Computed values

crystal & case & functional & closest bonding distance of adsorbate N to surface W [angstrom] \\
\hline
Ta(NtBu)(NEt2)3 adsorbed on W(110), with half a layer of O in threefold hollows (2×1) & coverage 0.59 per nm², intact & vdW-DF2 & 2.39 \\